DFT results

Within GGA-PBEsol, the (110) surface plane of Ti3Ru [P4/mmm] (film 4.3 angstroms in thickness) is found to have a work function of 4.18 eV. The (11-20) surface plane of CdZn2Se3 [P3m1] (film 6.1 angstroms in thickness) was studied in GGA-PBEsol, where its surface energy equals 0.38 J/m2. The (11-20) surface of Nb4NiInC2 [P-6m2] (6.2 Å film) was studied in BLYP (remark: doubtful: it includes the strain energy of another functional's geometry), where its surface energy equals 1.80 J/m2. Within HSE06, a Bi_Ge center in Zr4AuGe [P4/mcc] (on 1 of 4 sublattice sites) (remark: doubtful: it includes the strain energy of another functional's geometry) is found to have a substitution energy of 1.35 eV.